Simulation summary

Task: estimate the optB88-vdW result for MoSSe in P63mc.
Answer: G_H 36.03 GPa, Young's modulus (Voigt–Reuss–Hill average) 88.08 GPa, C11 187.1 GPa, C12 48.92 GPa and C13 12.02 GPa